Calculated properties

* β-Si3N4 (P63/m), Mg on Si's site next to a vacancy of N, charge 0, spin 1/2, on the N site with 3 Si at a mean 1.73 Å, about Cs symmetry, nucleus: N with 3 Si at 1.69 to 1.76 Å, 1.69 Å from the atom with the most spin, mean of 2 alike: HSE06 (remark: this charge is never the stable one) smallest-magnitude principal value of the ¹⁴N hyperfine tensor 3.76 MHz, principal component of A(¹⁴N) with the second-largest magnitude 3.82 MHz, largest-magnitude principal component of the nitrogen-14 hyperfine interaction 8.48 MHz, core spin-polarisation contribution to the ¹⁴N Fermi contact term -1.33 MHz
* sinoite (disilicon dinitride oxide), (O_N + V_Si) complex, charge -2, spin 1/2, about C1 symmetry, nucleus: N with 2 Si at 1.63 to 1.64 Å, 2.93 Å from the atom with the most spin: HSE06 smallest-magnitude principal value of the ¹⁴N hyperfine tensor 16.5 MHz, principal component of A(¹⁴N) with the second-largest magnitude 16.6 MHz, largest-magnitude principal component of the nitrogen-14 hyperfine interaction 25.0 MHz, core spin-polarisation contribution to the ¹⁴N Fermi contact term -2.43 MHz